Within r2SCAN meta-GGA, the (010) WTaKO6 surface (Ima2, orthorhombic) is found to have a surface energy of 0.92 J/m².
Within r2SCAN meta-GGA, the (103) Fe5SiB2 surface (I4/mcm, tetragonal) is found to have a surface energy of 2.48 J/m².
Within r2SCAN meta-GGA, the (211) surface of Er3TlN (Pm-3m) is found to have a surface energy of 1.47 J/m².
Within r2SCAN meta-GGA, the (201) surface of AlTi2O5 (C2/m) is found to have a surface energy of 1.00 J/m².
the (310) NiHf2 surface (I4/mcm, tetragonal) (treated as non-magnetic) was studied in r2SCAN meta-GGA, where its surface energy equals 2.08 J/m².
the (201) TiHf3Ra4O12 surface (P4/mmm, tetragonal) was studied in r2SCAN meta-GGA (remark: may be polar), where its surface energy equals 1.32 J/m².
the (111) Cu4YSi2 surface (Cmmm, orthorhombic) was studied in r2SCAN meta-GGA, where its surface energy equals 1.58 J/m².
Within r2SCAN meta-GGA, the (100) CaFe2O4-type La2BaO4 surface is found to have a surface energy of 0.79 J/m².
Within r2SCAN meta-GGA, the (102) Ga2SiTe surface (I-42d, tetragonal) is found to have a surface energy of 0.72 J/m².
the (10-13) Ta2CdN3 surface (P6_3/mcm, hexagonal) was studied in r2SCAN meta-GGA, where its surface energy equals 0.62 J/m².
Within r²SCAN+rVV10, the (11-20) AlScMgO4 surface (R3m, rhombohedral) is found to have a surface energy of 1.60 J/m².
Within r²SCAN+rVV10, the (0001) beta-InSe surface is found to have a surface energy of 0.13 J/m².
Within r2SCAN meta-GGA, the (310) AsHS2 surface (Cc, monoclinic) is found to have a surface energy of 0.06 J/m².
Within r2SCAN meta-GGA, the (001) surface of YAu6Si2 (P4/mmm) is found to have a surface energy of 1.03 J/m².
Within r2SCAN meta-GGA, the (20-3) surface of La3Cu2 (C2/m) is found to have a surface energy of 0.78 J/m².
the (110) Ti2ScN3 surface (I4/mmm, tetragonal) was studied in r2SCAN meta-GGA, where its surface energy equals 1.38 J/m².
the (210) ZnY2BaO5 surface (Pnma, orthorhombic) was studied in r²SCAN+rVV10, where its surface energy equals 1.41 J/m².
The (210) surface of MgZnS2 (Pna21) was studied in r²SCAN+rVV10, where its surface energy equals 0.67 J/m².
the (12-32) GaC3NH12 surface (R3m, rhombohedral) was studied in r²SCAN+rVV10, where its surface energy equals 0.20 J/m².
The (013) surface of Sc3CuSi2 (Pnma) was studied in r²SCAN+rVV10, where its surface energy equals 1.54 J/m².
Within r2SCAN meta-GGA, the (110) Mg2Ca2As2O surface (C2/m, monoclinic) is found to have a surface energy of 0.72 J/m².
the (210) V2P surface (Pnma, orthorhombic) was studied in r2SCAN meta-GGA, where its surface energy equals 1.87 J/m².
the (110) Ru3Ta surface (Pm-3m, cubic) was studied in r2SCAN meta-GGA, where its surface energy equals 2.80 J/m².
Within r2SCAN meta-GGA, the (001) V2Bi24O41 surface (P222, orthorhombic) is found to have a surface energy of 0.60 J/m².
Within r2SCAN meta-GGA, the (115) AuTa2 surface (Fmmm, orthorhombic) is found to have a surface energy of 2.29 J/m².
the (110) Nb3YO9 surface (Pmc2_1, orthorhombic) was studied in r2SCAN meta-GGA, where its surface energy equals 0.95 J/m².
Within r2SCAN meta-GGA, the (201) SbAs3Te6 surface (Cm, monoclinic) is found to have a surface energy of 0.09 J/m².
Within r²SCAN+rVV10, the (10-14) calcite-type AlBO3 surface is found to have a surface energy of 1.29 J/m².
the (110) Ta2SrO6 surface (Pbcn, orthorhombic) was studied in r2SCAN meta-GGA, where its surface energy equals 1.01 J/m².
Within r2SCAN meta-GGA, the (001) surface of ErFe2Al (Pmma) is found to have a surface energy of 1.17 J/m².
the (211) In2MgS4 surface (P4_122, tetragonal) was studied in r2SCAN meta-GGA, where its surface energy equals 0.57 J/m².
Within r2SCAN meta-GGA, the (100) CoTmSi2 surface (Cmcm, orthorhombic) (treated as non-magnetic) is found to have a surface energy of 1.81 J/m².